First-principles data

DFT (r2SCAN) run on NTa (P-62m), V_Ta–Ar complex, lowest-energy Ta site, Ar coordinated by 3 N and 1 Ta finished: shortest Ar-N distance = 2.39 Å, shortest Ar-Ta distance = 2.55 Å, distance of Ar from the nearest ideal Ta site (a vacated one) = 0.49 Å